crystal & space group & functional & net moment [μB/atom] \\
\hline
UNBr & P4/nmm & HSE06 hybrid DFT & 0.67 \\
LaFe$_2$Si & R$\bar{3}$m, #166 & GGA-PBEsol & 0.62 \\